| formula | system | functional | remark | z_top − z_Cl for the Cl that stays, relaxed, with z_top the host's highest atom [angstrom] | number of original slab bonds still broken between the remaining atoms after relaxation |
|---|---|---|---|---|---|
| reconstructed, unterminated β-Si3N4(0001) slab | one impact of a neutral 25 eV Cl atom, at normal incidence, lateral offsets 1.78 Å from N (0.8 Å down from the top) and 0.46 Å from Si (1.9 Å down from the top), surface at 0 K | r²SCAN molecular dynamics | not checked against measurements; one trajectory, not a mean | -1.4 | 0.00 |